First-principles data

When an arsenic-for-indium substitution (As_In) in InSb (indium(III) antimonide) is calculated with DD-RSH-CAM, the distance from the As atom to its nearest neighbour, Sb (charge +2) is 2.73 Å and the displacement of the As atom from the lattice site (charge +2) is 0.00 Å.